PET-OMat-S (machine-learned potential) run on BaSrFe4P3Br3 (Amm2) finished: transverse elastic wave velocity in the polycrystal = 1.844 km s⁻¹, Θ_D (elastic) = 216.1 K